Simulation summary

compound; symmetry; system; functional; minimum boron–oxygen separation within the combined coordination environment of B and its starting site [Å]; longitudinal spring constant between boron and its nearest oxygen atom among the neighbors of its relaxed and initial positions [eV/Å²]; d(B–O) for the 2nd closest O neighboring B or its starting site [Å]; B–O stretching force constant for the 2nd nearest O atom among the neighbors of B and of its initial site [eV/Å²]; boron–oxygen separation (3rd closest O atom neighbouring B or its initial position) [Å]; B–O bond-stretching force constant (3rd closest O atom among the neighbours of B and of its original site) [eV/Å²]
bixbyite In2O3; Ia-3; B on In's site, C2-symmetric In site, charge +2, B relaxed off the site; PBEsol; 1.46; 12.9; 1.49; 11.3; 1.52; 6.3